crystal; system; functional; nearest-neighbour distance from the molecule's Cl to surface Cu [angstrom]; net Bader charge of the adsorbed molecule [e]
bare Cu(111) slab; chlorotrimethylsilane adsorbed, 0.88 nm² cell; r²SCAN+rVV10; 2.69; -0.02